DFT (r2SCAN) gives a (11-20) slab of BaBePH in P3m1 (17.9 Å thick) an electron affinity of 2.1 eV.
DFT (r2SCAN) predicts that an ultrathin sheet of In2PbF4 in I4/mmm (1-layer slab) has an electron affinity of 2.5 eV.
SCAN+rVV10 predicts that a (010) slab of V2Ti2O7 in P-1 (15.0 Å thick) has an electron affinity of 5.1 eV.
MVS gives an ultrathin sheet of TlCuS in P4/nmm (N = 2 layers) an electron affinity of 2.8 eV.